Simulation summary

Pb6STe5 [P-1], S_{Te}^{0} defect (site 3 of 3), 24-atom cell, from the pure elements by PET-MAD-S 1.6 (machine-learned potential) → formation energy -0.1 eV
Ba4SrIn6 [P-6m2], Al_{In} defect (10-fold site), 1 in 18 by r²SCAN+SOC → density of states within about 0.4 eV of the Fermi level 0.644 states/eV per atom
CsInVCl6 [P312], (11-20) face, 6.5 Å film by DFT-r2SCAN (remark: not the ground state) → mean distance to the nearest neighbour 2.505 Å, distance between the film's outermost nuclei 6.597 Å, shortest distance between two atoms 2.329 Å
CsKPtTe2 [Imm2] by DFT-HSE06 → hole mass (harmonic mean over directions) 0.660 m_e, shear modulus (Hill average) 7.56 GPa, Young's modulus (Hill average) 20.40 GPa, Poisson's ratio (Hill average) 0.349, longitudinal speed of sound in a polycrystal 2.394 km/s, transverse speed of sound in a polycrystal 1.154 km/s